Simulation summary

crystal  symmetry  case  functional  calculated minimum direct band gap [eV]
NaO  P-62m  -  GW (G₀W₀@PBEsol)  5.414
ScTaO4  P-4m2  -  HSE06 hybrid DFT  4.347
AlScN₂  C2/m, monoclinic  [010], [100] shear strain component = +1.5%  DFT (PBEsol)  1.619
CsRb₃Cl₃I  Pm3̄m, cubic  -1% [110] uniaxial strain  HSE06@PBE  5.380
TiZrCaSrO₆  P4̄2c, tetragonal  -  r²SCAN+D3(BJ)-ATM  3.220
SnSiO₄  Cmmm, orthorhombic  under biaxial strain of -4.5% in the (100) plane  HSE06@PBE  4.790
MoHfLi₂O₆  R3, rhombohedral  -  HSE06@PBE  4.429
WMoS3Se  -  sheet, -0.8% uniaxial strain in its plane, at right angles to a shortest lattice vector  PBE0@PBE  2.906